Computed values

[r²SCAN] Ru interface diffusion at the Cu(111) ∥ TaN(0001) CSL interface (WC-type TaN, Ta termination), 4:3 surface unit cells, twist angle 30°, in-plane strain in TaN of -0.6% and -0.6% (remark: this method missed its lab check; an idealized interface; may depend on the cell's width): relative energy of the substitutional Ru–vacancy pair on Cu sites, referenced to the most stable Ru state there = 0.60 eV